Simulation summary

[rev-vdW-DF2] Ru(CH3C(CH)C(CH2)CH3)(CO)3* on Ru(10-11) (remark: some starts fell apart, so it may be short-lived): q_Bader(ads) = -1.35 e, work-function difference between the surface with and without the adsorbate, one adsorbate per 1.59 nm² = -0.07 eV, highest harmonic vibrational frequency of the adsorbate = 3054 1/cm
[rev-vdW-DF2] BCl/Mo(110): q_Bader(ads) = -0.61 e, work-function difference between the surface with and without the adsorbate, one adsorbate per 1.12 nm² = 0.26 eV, highest harmonic vibrational frequency of the adsorbate = 821 1/cm